polar orthorhombic (Pca21) Hf0.5Zr0.5O2 with Gd on 12.5% of the cation sites and compensating vacancies on 3.12% of the O sites, (111) film at -2% biaxial strain, one quasi-random Hf14Zr14Gd4O62 cell, single domain, axis 1 the long one and 3 along the polarization as counted from fluorite by r2SCAN+rVV10 (remark: not checked against measurements) → stiffness matrix element C11 376 GPa, stiffness matrix element C22 391 GPa, stiffness matrix element C33 392 GPa, stiffness matrix element C23 143 GPa, stiffness matrix element C13 139 GPa, stiffness matrix element C12 164 GPa
wurtzite Al₀.₆₇Sc₀.₃₃N alloyed with Ga at 8.33% of the cation sites, zero stress, single Al₂₈Sc₁₆Ga₄N₄₈ SQS, monodomain state by HSE06 (remark: not checked against measurements) → stiffness matrix element C11 312 GPa, stiffness matrix element C12 149 GPa, stiffness matrix element C13 132 GPa, stiffness matrix element C33 211 GPa, stiffness matrix element C44 101 GPa
magnesium- and tin-codoped wurtzite AlN, with 25% and 25% of cation sites occupied, respectively, zero stress, single Al₂₄Mg₁₂Sn₁₂N₄₈ SQS, monodomain state by PBEsol (remark: not checked against measurements) → stiffness matrix element C11 275 GPa, stiffness matrix element C12 112 GPa, stiffness matrix element C13 93 GPa, stiffness matrix element C33 260 GPa, stiffness matrix element C44 77 GPa
polar orthorhombic (Pca21) ZrO2 with Bi on 12.5% of the cation sites and compensating vacancies on 3.12% of the O sites, stress-free, one quasi-random Zr28Bi4O62 cell, single domain, axis 1 the long one and 3 along the polarization as counted from fluorite by HSE06 (remark: not checked against measurements) → stiffness matrix element C11 240 GPa, stiffness matrix element C22 324 GPa, stiffness matrix element C33 324 GPa, stiffness matrix element C23 112 GPa, stiffness matrix element C13 71 GPa, stiffness matrix element C12 104 GPa